1. In4Sb4Se3S in Cm: rev-vdW-DF2 m_e* 0.64 mₑ
2. CuY2Se in R-3m, neutral copper-on-yttrium antisite defect (Cu_Y), relative to the pure elements, supercell of 28 atoms: PET-MAD-S 1.6 (machine-learned potential) defect formation energy 1.98 eV
3. AlInSbAs in P3m1, (11-20) slab, 17.3 Å slab: HSE06 computed lowest direct band-gap energy E_dir 1.185 eV
4. NiSnO3 in R-3, (10-11) surface, 8.6 Å film: r2SCAN E_vac − E_VBM 6.51 eV